BC8 silicon, -1.5% uniaxial strain along [110]; r2SCAN; calculated bandgap energy 0.00 eV [measured: unstrained Si (BC8, Ia-3): band gap 0.03 eV (direct)]
Y2Co6Al3B (P-6m2), -3% uniaxial strain along [0001]; HSE06; calculated bandgap energy 0.00 eV
Ca2CrO4 (I4/mmm, #139); LDA; calculated bandgap energy 0.00 eV
MgSn2O3 (P3m1, #156); HSE06; calculated bandgap energy 2.00 eV
AgI3 (R-3m, #166); CAM-B3LYP; calculated bandgap energy 3.47 eV
C6H6AlIO2 (P-1); rVV10; calculated bandgap energy 2.93 eV
Mn2CoPdNi2 (P4/mmm, #123), at 4 GPa; HSE06 (remark: doubtful: the cell isn't fully relaxed); calculated bandgap energy 0.00 eV
ScNi4As2 (P42/mnm); HSE06; calculated bandgap energy 0.00 eV
Ti2Ge (I4/mcm, #140); SCAN; calculated bandgap energy 0.00 eV
C40 chromium disilicide (P6222, #180), -1% uniaxial strain along [11-20]; HSE06; calculated bandgap energy 1.41 eV [measured: unstrained CrSi2 (P6222): band gap 0.3 eV (300 K)]
HfZrMo4O16 (Pm, #6), +1.6% biaxial strain in the (001) plane, other dimensions held; mBEEF; calculated bandgap energy 3.65 eV
Fe6Cu3PdIr2 (P4/mmm); PBEsol+DMFT; calculated bandgap energy 0.00 eV
ruthenium tetroxide (RuO4) (I-42m, #121); sX-LDA; calculated bandgap energy 3.27 eV
Sc3CoGa3Ge2 (P-62m, #189); r2SCAN; calculated bandgap energy 0.00 eV
In4AlSb5 (Cm); HSE06; calculated bandgap energy 0.65 eV
Au2ZnSiSe4 (Pmn21, #31), -2% uniaxial strain along [001]; r2SCAN; calculated bandgap energy 1.25 eV